(001) LiCrGe2O6 surface (C2/c, #15), film thickness 5.1 Å by PBEsol+DMFT -> largest long-lived d-shell local moment in the paramagnetic state 2.894 μ_B, maximum short-time (τ = 0) d-shell moment 3.026 μ_B
PtPd2Ni5 (Pmm2), neutral Pt vacancy, 32-atom cell by PBEsol+DMFT -> largest long-lived d-shell local moment in the paramagnetic state 0.640 μ_B, maximum short-time (τ = 0) d-shell moment 1.064 μ_B
ZrTi2Fe3 (P4/mmm), (110) surface, 6.3 Å film by PBEsol+DMFT -> largest long-lived d-shell local moment in the paramagnetic state 0.711 μ_B, maximum short-time (τ = 0) d-shell moment 1.891 μ_B, quasi-particle mass in units of the bare band mass 1.560
(0001) Fe2Al surface (P-3m1, #164), film thickness 10.2 Å by PBEsol+DMFT -> largest long-lived d-shell local moment in the paramagnetic state 2.308 μ_B, maximum short-time (τ = 0) d-shell moment 2.540 μ_B
TiMo8 (C2/m), (100) surface, 6.0 Å film by PBEsol+DMFT -> largest long-lived d-shell local moment in the paramagnetic state 0.191 μ_B, maximum short-time (τ = 0) d-shell moment 1.868 μ_B, quasi-particle mass in units of the bare band mass 1.142
MnZnSnSe4 (Imma), Al substituting for Zn, 1 in 4 by PBEsol+DMFT -> largest long-lived d-shell local moment in the paramagnetic state 4.481 μ_B, maximum short-time (τ = 0) d-shell moment 4.525 μ_B
Ti5VN3 (Cmmm, #65), Ta at the vanadium position (Ta_V), 1 out of 4 by PBEsol+DMFT -> largest long-lived d-shell local moment in the paramagnetic state 0.380 μ_B, maximum short-time (τ = 0) d-shell moment 1.948 μ_B
V2Au3 (P4/nmm, #129) by PBEsol+DMFT -> largest long-lived d-shell local moment in the paramagnetic state 2.145 μ_B, maximum short-time (τ = 0) d-shell moment 2.706 μ_B
TiVInC (P63mc, #186), neutral In-site vacancy (v_In), supercell size: 32 atoms by PBEsol+DMFT -> largest long-lived d-shell local moment in the paramagnetic state 0.382 μ_B, maximum short-time (τ = 0) d-shell moment 1.864 μ_B
LaCr4Al8 (C2/m, #12), Si at the Al position (Si_Al) (14-fold site), 1 out of 16 by PBEsol+DMFT -> largest long-lived d-shell local moment in the paramagnetic state 0.993 μ_B, maximum short-time (τ = 0) d-shell moment 2.246 μ_B
wurtzite GaN, Ni at the Ga position (Ni_Ga), 1 out of 18 by PBEsol+DMFT -> largest long-lived d-shell local moment in the paramagnetic state 2.587 μ_B, maximum short-time (τ = 0) d-shell moment 2.652 μ_B
ferroelectric LiNbO3 (R3c, #161), Rh at the Nb position (Rh_Nb), 1 out of 8 by PBEsol+DMFT -> largest long-lived d-shell local moment in the paramagnetic state 1.352 μ_B, maximum short-time (τ = 0) d-shell moment 1.850 μ_B
TiFe4Au (F-43m, #216), neutral Ti-site vacancy (V_Ti), supercell size: 24 atoms by PBEsol+DMFT -> largest long-lived d-shell local moment in the paramagnetic state 1.546 μ_B, maximum short-time (τ = 0) d-shell moment 2.230 μ_B
gamma′-Ni3Al (Pm-3m) by PBEsol+DMFT -> largest long-lived d-shell local moment in the paramagnetic state 0.154 μ_B, maximum short-time (τ = 0) d-shell moment 0.999 μ_B
(010) FeCr2Se4 surface (C2/m, #12), film thickness 7.2 Å by PBEsol+DMFT -> largest long-lived d-shell local moment in the paramagnetic state 3.464 μ_B, maximum short-time (τ = 0) d-shell moment 3.686 μ_B
NbCr2Se2S4 (Cm, #8) by PBEsol+DMFT -> largest long-lived d-shell local moment in the paramagnetic state 2.793 μ_B, maximum short-time (τ = 0) d-shell moment 3.116 μ_B
Ta2W2S7Te (P1, #1), vanadium at the Ta position (4-fold site), 1 out of 4 by PBEsol+DMFT -> largest long-lived d-shell local moment in the paramagnetic state 0.671 μ_B, maximum short-time (τ = 0) d-shell moment 1.915 μ_B
MnFe6Ge6 (P6/mmm, #191) by PBEsol+DMFT -> largest long-lived d-shell local moment in the paramagnetic state 3.471 μ_B, maximum short-time (τ = 0) d-shell moment 3.628 μ_B
2H-BaNiO3 (P63/mmc), Si substituting for Ni, 1 in 6 by PBEsol+DMFT -> largest long-lived d-shell local moment in the paramagnetic state 0.058 μ_B, maximum short-time (τ = 0) d-shell moment 1.176 μ_B
CoPdNi3 (Cm, #8) by PBEsol+DMFT -> largest long-lived d-shell local moment in the paramagnetic state 1.222 μ_B, maximum short-time (τ = 0) d-shell moment 1.758 μ_B, quasi-particle mass in units of the bare band mass 2.644
Mn3Ir4Ga (Pmmm, #47), neutral Ir-site vacancy (V_Ir) (next to 4 Ga, 4 Ir and 4 Mn), supercell size: 32 atoms by PBEsol+DMFT -> largest long-lived d-shell local moment in the paramagnetic state 3.054 μ_B, maximum short-time (τ = 0) d-shell moment 3.346 μ_B
BaNi2Sn2O7 (I4/mmm, #139), F at the O position (F_O) (6-fold site), 1 out of 14 by PBEsol+DMFT (remark: not the ground state) -> largest long-lived d-shell local moment in the paramagnetic state 1.906 μ_B, maximum short-time (τ = 0) d-shell moment 1.932 μ_B
(0001) Fe2Co3 surface (R-3m, #166), film thickness 8.1 Å by PBEsol+DMFT -> largest long-lived d-shell local moment in the paramagnetic state 2.406 μ_B, maximum short-time (τ = 0) d-shell moment 2.678 μ_B
(0001) hcp Co surface, film thickness 6.0 Å by PBEsol+DMFT -> largest long-lived d-shell local moment in the paramagnetic state 0.972 μ_B, maximum short-time (τ = 0) d-shell moment 1.680 μ_B, quasi-particle mass in units of the bare band mass 2.537